First-principles data

a-InGaZnO (In:Ga:Zn = 3:1:1), In atom (bonded to 5 O; to 6 O without the defect; 2.44 Å from the defect) at an O vacancy holding one H (charge +1; as H on metal; the missing O was bonded to 3 In and 1 Ga; nearest metals Ga at 2.0 Å, In at 2.3 Å, In at 2.4 Å, In at 2.5 Å and In at 2.9 Å) by DFT-r2SCAN (remark: not checked against measurements; a learned potential made the glass; without the cell's charged background, about 0.2 eV higher per unit of positive charge; with the core hole its sign may differ) => initial-state chemical shift of the In 1s binding energy from its mean in the defect-free film 0.19 eV, initial-state In 1s core-level binding energy shift relative to the same atom in the defect-free structure 0.34 eV
amorphous InGaZnO4, In atom (bonded to 5 O; 3.48 Å from the defect) at interstitial H (charge -1; as a hydroxyl; nearest metals Zn at 2.4 Å, Zn at 2.5 Å, In at 2.6 Å, Zn at 3.0 Å and Ga at 3.4 Å) by DFT-r2SCAN (remark: not checked against measurements; a learned potential made the glass; metals trap two of the electrons, and in HSE06 such forms are almost never as stable as charge +1; without the cell's charged background, about 0.2 eV higher per unit of positive charge; with the core hole its sign may differ) => initial-state chemical shift of the In 1s binding energy from its mean in the defect-free film 0.40 eV, initial-state In 1s core-level binding energy shift relative to the same atom in the defect-free structure 0.37 eV
a-InGaZnO (In:Ga:Zn = 2:3:1), In atom (neighbours O at 2.08, 2.16, 2.21, 2.21, 2.22 and 2.22 Å; nearest metal In at 3.28 Å; 2.65 Å from the defect) at interstitial H (charge +1; as a hydroxyl; nearest metals Ga at 2.4 Å, In at 2.6 Å, In at 2.9 Å, Zn at 3.0 Å and Ga at 3.1 Å) by DFT-r2SCAN (remark: not checked against measurements; a learned potential made the glass; includes a lasting rearrangement of the glass; without the cell's charged background, about 0.2 eV higher per unit of positive charge; with the core hole its sign may differ) => initial-state chemical shift of the In 1s binding energy from its mean in the defect-free film -0.25 eV, initial-state In 1s core-level binding energy shift relative to the same atom in the defect-free structure 0.44 eV
a-InGaZnO (In:Ga:Zn = 1:3:2), In atom (bonded to 6 O; 3.35 Å from the defect) at interstitial H (charge -1; as a hydroxyl; nearest metals Zn at 2.6 Å, Ga at 2.6 Å, Ga at 2.7 Å, In at 3.3 Å and In at 3.3 Å) by DFT-r2SCAN (remark: not checked against measurements; a learned potential made the glass; metals trap two of the electrons, and in HSE06 such forms are almost never as stable as charge +1; without the cell's charged background, about 0.2 eV higher per unit of positive charge; with the core hole its sign may differ) => initial-state chemical shift of the In 1s binding energy from its mean in the defect-free film 0.09 eV, initial-state In 1s core-level binding energy shift relative to the same atom in the defect-free structure 0.08 eV
a-InGaZnO (In:Ga:Zn = 2:1:1), In atom (bonded to 5 O; 3.99 Å from the defect) at an O vacancy holding one H (charge -1; as H on metal; the missing O was bonded to 3 In and 1 Zn; nearest metals In at 2.0 Å, In at 2.1 Å, Zn at 2.3 Å, In at 2.5 Å and Zn at 3.3 Å) by DFT-r2SCAN (remark: not checked against measurements; a learned potential made the glass; it may ionize in a larger cell; metals trap two of the electrons, and in HSE06 such forms are almost never as stable as charge +1; includes a lasting rearrangement of the glass; without the cell's charged background, about 0.2 eV higher per unit of positive charge; with the core hole its sign may differ) => initial-state chemical shift of the In 1s binding energy from its mean in the defect-free film 0.04 eV, initial-state In 1s core-level binding energy shift relative to the same atom in the defect-free structure -0.03 eV
a-InZnO (In:Zn = 1:3), In atom (neighbours O at 2.07, 2.22, 2.27, 2.27 and 2.37 Å; H at 1.73 Å; nearest metal Zn at 2.90 Å; 1.73 Å from the defect) at an O vacancy holding one H (charge -1; as H on metal; the missing O was bonded to 3 In and 1 Zn; nearest metals In at 1.7 Å, Zn at 2.0 Å, Zn at 2.2 Å, Zn at 2.7 Å and Zn at 3.0 Å) by DFT-r2SCAN (remark: not checked against measurements; a learned potential made the glass; it may ionize in a larger cell; metals trap two of the electrons, and in HSE06 such forms are almost never as stable as charge +1; without the cell's charged background, about 0.2 eV higher per unit of positive charge; with the core hole its sign may differ) => initial-state chemical shift of the In 1s binding energy from its mean in the defect-free film -0.08 eV, initial-state In 1s core-level binding energy shift relative to the same atom in the defect-free structure 0.04 eV
amorphous In2O3 (a-In2O3), In atom (bonded to 4 O; 3.98 Å from the defect) at an O vacancy holding two H (charge 0; as two H on metals; the missing O was bonded to 4 In; nearest metals In at 2.0 Å, In at 2.2 Å, In at 2.3 Å, In at 2.6 Å and In at 3.7 Å) by DFT-r2SCAN (remark: not checked against measurements; a learned potential made the glass; with the core hole its sign may differ) => initial-state chemical shift of the In 1s binding energy from its mean in the defect-free film -0.23 eV, initial-state In 1s core-level binding energy shift relative to the same atom in the defect-free structure 0.02 eV
a-InZnO (In:Zn = 2:1), In atom (bonded to 6 O; 2.81 Å from the defect) at an O vacancy holding one H (charge -1; as H on metal; the missing O was bonded to 3 In and 1 Zn; nearest metals Zn at 1.8 Å, In at 1.8 Å, In at 2.2 Å, Zn at 2.9 Å and In at 3.2 Å) by DFT-r2SCAN (remark: not checked against measurements; a learned potential made the glass; it may ionize in a larger cell; metals trap two of the electrons, and in HSE06 such forms are almost never as stable as charge +1; without the cell's charged background, about 0.2 eV higher per unit of positive charge; with the core hole its sign may differ) => initial-state chemical shift of the In 1s binding energy from its mean in the defect-free film -0.01 eV, initial-state In 1s core-level binding energy shift relative to the same atom in the defect-free structure 0.02 eV
a-InGaO (In:Ga = 3:1), In atom (bonded to 6 O; to 5 O without the defect; 3.69 Å from the defect) at interstitial H (charge +1; as a hydroxyl; nearest metals In at 2.6 Å, In at 2.6 Å, Ga at 2.8 Å, In at 2.8 Å and In at 3.2 Å) by DFT-r2SCAN (remark: not checked against measurements; a learned potential made the glass; includes a lasting rearrangement of the glass; without the cell's charged background, about 0.2 eV higher per unit of positive charge; with the core hole its sign may differ) => initial-state chemical shift of the In 1s binding energy from its mean in the defect-free film 0.07 eV, initial-state In 1s core-level binding energy shift relative to the same atom in the defect-free structure 0.02 eV
a-InGaZnO (In:Ga:Zn = 4:2:3), In atom (bonded to 4 O; to 5 O without the defect; 2.73 Å from the defect) at an O vacancy holding one H (charge +1; as H on metal; the missing O was bonded to 3 In and 1 Zn; nearest metals In at 2.1 Å, In at 2.3 Å, Zn at 2.4 Å, In at 2.7 Å and Zn at 3.1 Å) by DFT-r2SCAN (remark: not checked against measurements; a learned potential made the glass; without the cell's charged background, about 0.2 eV higher per unit of positive charge; with the core hole its sign may differ) => initial-state chemical shift of the In 1s binding energy from its mean in the defect-free film 0.40 eV, initial-state In 1s core-level binding energy shift relative to the same atom in the defect-free structure 0.20 eV
a-InGaZnO (In:Ga:Zn = 2:1:3), In atom (bonded to 5 O; 2.65 Å from the defect) at interstitial H (charge +1; as a hydroxyl; nearest metals Zn at 2.5 Å, In at 2.7 Å, In at 2.7 Å, In at 2.7 Å and Zn at 2.9 Å) by DFT-r2SCAN (remark: not checked against measurements; a learned potential made the glass; includes a lasting rearrangement of the glass; without the cell's charged background, about 0.2 eV higher per unit of positive charge; with the core hole its sign may differ) => initial-state chemical shift of the In 1s binding energy from its mean in the defect-free film 0.36 eV, initial-state In 1s core-level binding energy shift relative to the same atom in the defect-free structure 0.20 eV
a-InGaO (In:Ga = 1:1), In atom (bonded to 6 O; 2.74 Å from the defect) at interstitial H (charge +1; as a hydroxyl; nearest metals Ga at 2.5 Å, Ga at 2.7 Å, In at 2.7 Å, In at 2.7 Å and Ga at 2.8 Å) by DFT-r2SCAN (remark: not checked against measurements; a learned potential made the glass; without the cell's charged background, about 0.2 eV higher per unit of positive charge; with the core hole its sign may differ) => initial-state chemical shift of the In 1s binding energy from its mean in the defect-free film -0.12 eV, initial-state In 1s core-level binding energy shift relative to the same atom in the defect-free structure 0.12 eV